HISS run on oxygen interstitial near the heterointerface of an amorphous HfO2 film on amorphous In2O3, 2.3 Å deep in the a-In2O3 layer measured from interface 2, with bonds to 1 In and 1 O when charged +2, and to 3 In when charged -2 (remark: one site in one model; shallow levels aren't counted; the defect moves or rebonds away from this site; its depth differs with its charge) finished: stable charge state q at EF = EV (amorphous In2O3) = 2 e, stable charge state at the CBM of amorphous In2O3 = -2 e